First-principles data

## C₈H₇N₃O₃ (Cc)
r²SCAN+rVV10 results
average Bader charge of C: 0.27 e
average Bader charge of H: 0.16 e
average Bader charge of O: -0.73 e
average Bader charge of N: -0.36 e

## La₃CuSi₂ (Pnma)
r2SCAN results
average Bader charge of La: 1.27 e
average Bader charge of Cu: -0.62 e
average Bader charge of Si: -1.60 e

## Ba8PdPt3 (R-3m)
r²SCAN+rVV10 results
average Bader charge of Ba: 0.86 e
average Bader charge of Pd: -1.60 e
average Bader charge of Pt: -1.77 e

## Ba₄Hg₃In (I4/mmm)
r2SCAN results
average Bader charge of Ba: 1.13 e
average Bader charge of Hg: -1.09 e
average Bader charge of In: -1.28 e

## Y₅Rh₂Ga (I4/mcm)
r2SCAN results
average Bader charge of Y: 1.39 e
average Bader charge of Rh: -2.30 e
average Bader charge of Ga: -2.31 e

## CsHf₂Br₉ (P2/c)
r²SCAN+rVV10 results
average Bader charge of Cs: 0.87 e
average Bader charge of Hf: 2.29 e
average Bader charge of Br: -0.61 e

## HfZr₂N₃ (Immm)
r2SCAN results
average Bader charge of Hf: 2.12 e
average Bader charge of Zr: 1.93 e
average Bader charge of N: -1.99 e

## Ta₆Cr₅Al (Immm)
r2SCAN results
average Bader charge of Ta: 0.25 e
average Bader charge of Cr: -0.32 e
average Bader charge of Al: 0.09 e

## K₂LiInBr₆ (P2₁/c)
r²SCAN+rVV10 results
average Bader charge of K: 0.85 e
average Bader charge of Li: 0.92 e
average Bader charge of In: 1.55 e
average Bader charge of Br: -0.69 e

## La₆Ni₂Al (Immm)
r2SCAN results
average Bader charge of La: 0.76 e
average Bader charge of Ni: -1.53 e
average Bader charge of Al: -1.50 e

## C₇H₁₄MnO₁₂ (P1̄)
r²SCAN+U+rVV10 results
average Bader charge of Mn: 1.63 e
average Bader charge of H: 0.57 e
average Bader charge of C: 0.80 e
average Bader charge of O: -1.26 e

## Ga5As2PS3 (Pmm2)
r2SCAN results
average Bader charge of Ga: 1.02 e
average Bader charge of As: -0.77 e
average Bader charge of P: -0.90 e
average Bader charge of S: -0.88 e

## MnInF4 (P-1)
r²SCAN+U results
average Bader charge of Mn: 1.66 e
average Bader charge of In: 1.57 e
average Bader charge of F: -0.81 e

## YPu5P6 (C2/m)
r2SCAN results
average Bader charge of Y: 1.84 e
average Bader charge of Pu: 1.58 e
average Bader charge of P: -1.62 e

## KNaV₂O₆ (C2/c)
r2SCAN results
average Bader charge of K: 0.88 e
average Bader charge of Na: 0.90 e
average Bader charge of V: 2.25 e
average Bader charge of O: -1.05 e

## NaLiHg2Cl6 (R-3)
r²SCAN+rVV10 results
average Bader charge of Na: 0.87 e
average Bader charge of Li: 0.91 e
average Bader charge of Hg: 0.92 e
average Bader charge of Cl: -0.60 e

## Mn₂FeSnN (P4/mmm)
r2SCAN results
average Bader charge of Mn: 0.79 e
average Bader charge of Fe: 0.56 e
average Bader charge of Sn: -0.52 e
average Bader charge of N: -1.61 e

## GdCu₂ (Imma)
r2SCAN results
average Bader charge of Gd: 1.44 e
average Bader charge of Cu: -0.72 e

## TlYbInTe₃ (Cmcm)
r²SCAN+rVV10 results
average Bader charge of Tl: 0.50 e
average Bader charge of Yb: 1.48 e
average Bader charge of In: 0.67 e
average Bader charge of Te: -0.88 e

## NaN₂HO₆ (C2/c)
r2SCAN results
average Bader charge of Na: 0.93 e
average Bader charge of N: 0.91 e
average Bader charge of H: 0.66 e
average Bader charge of O: -0.57 e

## Sc3ZrCu4 (P4/mmm)
r2SCAN results
average Bader charge of Sc: 1.49 e
average Bader charge of Zr: 1.25 e
average Bader charge of Cu: -1.43 e

## Cs₄GaI₅ (I4)
r²SCAN+rVV10 results
average Bader charge of Cs: 0.81 e
average Bader charge of Ga: 0.56 e
average Bader charge of I: -0.76 e

## SrMgAuZn₂ (Imm2)
r2SCAN results
average Bader charge of Sr: 1.39 e
average Bader charge of Mg: 1.44 e
average Bader charge of Au: -1.64 e
average Bader charge of Zn: -0.59 e

## ZrTi2Ni4Sb4 (I-42m)
r2SCAN results
average Bader charge of Zr: 1.56 e
average Bader charge of Ti: 1.41 e
average Bader charge of Ni: -0.73 e
average Bader charge of Sb: -0.36 e

## Ti₆Fe₅Ni (Cmmm)
r2SCAN results
average Bader charge of Ti: 1.26 e
average Bader charge of Fe: -1.25 e
average Bader charge of Ni: -1.32 e

## Pd₃Cu₂Ag (P4/mmm)
r2SCAN results
average Bader charge of Pd: -0.22 e
average Bader charge of Cu: 0.26 e
average Bader charge of Ag: 0.12 e

## YPS (P4/nmm)
r2SCAN results
average Bader charge of Y: 1.93 e
average Bader charge of P: -0.60 e
average Bader charge of S: -1.33 e

## ErBi2O4Cl (P4/mmm)
r2SCAN results
average Bader charge of Er: 2.26 e
average Bader charge of Bi: 1.89 e
average Bader charge of O: -1.31 e
average Bader charge of Cl: -0.78 e

## Sc₃Ni₃Al (Cmcm)
r2SCAN results
average Bader charge of Sc: 1.47 e
average Bader charge of Ni: -1.78 e
average Bader charge of Al: 0.91 e

## CuIn2Ga8 (P4/mmm)
r2SCAN results
average Bader charge of Cu: -0.43 e
average Bader charge of In: 0.25 e
average Bader charge of Ga: -0.01 e

## Rb₄AgCl₆ (P4/mnc)
r²SCAN+rVV10 results
average Bader charge of Rb: 0.85 e
average Bader charge of Ag: 0.81 e
average Bader charge of Cl: -0.70 e

## RuSe₂ (C2/m)
r²SCAN+rVV10 results
average Bader charge of Ru: 0.48 e
average Bader charge of Se: -0.24 e